First-principles data

Au2Cs6O in P21/c was studied in r2SCAN, where its net spin moment (with spin-orbit coupling) equals 0.66 μB per formula unit.